Simulation summary

DFT-r2SCAN gives SnGePb4 [P3m1] a formation energy per atom of 0.2 eV/atom.

MS-PBEl predicts that rhombohedral In₂Au₃P₅ [No. 160] (remark: doubtful: it includes the strain energy of another functional's geometry) has a formation energy per atom of 0.2 eV/atom.

r2SCAN+D4 gives monoclinic K₂NaH₃F₆ [No. 12] a formation energy per atom of -2.4 eV/atom.

r2SCAN+D3(BJ) predicts that triclinic Hf₂S₄BrCl₃ [No. 1] has a formation energy per atom of -1.6 eV/atom.

revTPSS predicts that tetragonal MnVCo₆Al₄ [No. 139] (remark: doubtful: it includes the strain energy of another functional's geometry) has a formation energy per atom of -0.5 eV/atom.

RPA@r2SCAN predicts that Ca2CdO3 [P-3m1] has a formation energy per atom of -2.6 eV/atom.

r2SCAN+rVV10+SOC gives cubic In₄Sn₄Bi₃Sb [No. 215] a formation energy per atom of 0.2 eV/atom.

optB86b-vdW gives orthorhombic TiNb₃B₄ [No. 25] a formation energy per atom of -0.8 eV/atom.

PET-OMat-S (machine-learned potential) predicts that trigonal SrMn₂Sb₂ [No. 164] (remark: not the ground state; doubtful: it relaxed to a cell whose proportions differ from the given one's by over 8%) has a formation energy per atom of -0.2 eV/atom.

r2SCAN+rVV10 gives tetragonal LaRh₂GeP [No. 107] a formation energy per atom of -1.1 eV/atom.

DFT-HSE06 predicts that orthorhombic BaZn [No. 63] (remark: doubtful: it includes the strain energy of another functional's geometry) has a formation energy per atom of -0.1 eV/atom.

PET-MAD-S 1.6+D3(BJ) (machine-learned potential) predicts that monoclinic In₄TeSe₂S [No. 8] has a formation energy per atom of -0.6 eV/atom.

PBEsol+D3 gives BeZn3Se2STe [Cm] (remark: doubtful: it includes the strain energy of another functional's geometry) a formation energy per atom of -0.6 eV/atom.

DFT-HSE06 gives tetragonal KRb₄CuO₂Se [No. 123] a formation energy per atom of -1.1 eV/atom.

BLYP gives hexagonal Y₃CuIn₂Al₃ [No. 189] a formation energy per atom of -0.5 eV/atom.

DFT-r2SCAN gives orthorhombic K₃AgO₂ [No. 72] a formation energy per atom of -1.0 eV/atom.